First-principles data

We ran RPBE on rescaled r2SCAN geometries on the substitutional-interstitial W-O pair (W on the Al site) in copper dialuminide (CuAl$_2$) (space group I4/mcm) (θ-phase supercell with 96 lattice sites) (remark: not checked against measurements; the interaction reaches far, so further shells and periodic images may matter; only an order of magnitude, with no vibrational entropy) and found that its common logarithm of the equilibrium pair formation constant at 100 °C (pairs over the product of unbound solutes, each normalised per host atom, at infinite dilution) is 3.3 and its common logarithm of the equilibrium pair formation constant at 400 °C (pairs over the product of unbound solutes, each normalised per host atom, at infinite dilution) is 2.2. We ran RPBE on rescaled r2SCAN geometries on the substitutional-interstitial V-O pair (V on the Cu site) in copper (Cu) (space group Fm$\bar{3}$m) (108 atoms in the defect-free supercell) (remark: not checked against measurements; only an order of magnitude, with no vibrational entropy) and found that its common logarithm of the equilibrium pair formation constant at 100 °C (pairs over the product of unbound solutes, each normalised per host atom, at infinite dilution) is 15.2 and its common logarithm of the equilibrium pair formation constant at 400 °C (pairs over the product of unbound solutes, each normalised per host atom, at infinite dilution) is 8.8.